First-principles data

Crystal, Method, Remark, Energy of the configuration with broken surface bonds relative to the lowest-energy intact one [eV]
supported Ru5 cluster on low-cristobalite SiO2(101) covered with OSiMe3 at 2.4 groups/nm² and OH at 2.4 groups/nm², r²SCAN+rVV10, "this method missed its lab check; reactions weren't searched for, so a lower one may exist", -1.27
4-atom Au cluster on CH3-covered Si(111) with full coverage of one CH3 on each top-layer Si atom, r²SCAN+rVV10, "this method missed its lab check; reactions weren't searched for, so a lower one may exist", -1.68
"5-atom Nb cluster on H-terminated Ru(0001), H in fcc sites at full monolayer coverage", r²SCAN+rVV10, "this method missed its lab check; reactions weren't searched for, so a lower one may exist", -5.77
Mn_3 cluster on monolayer MoSe2, r²SCAN+rVV10, "this method missed its lab check; reactions weren't searched for, so a lower one may exist", -2.05
a 5-atom Zn cluster on monolayer 1T-SnS2, r²SCAN+rVV10, "this method missed its lab check; reactions weren't searched for, so a lower one may exist", -0.36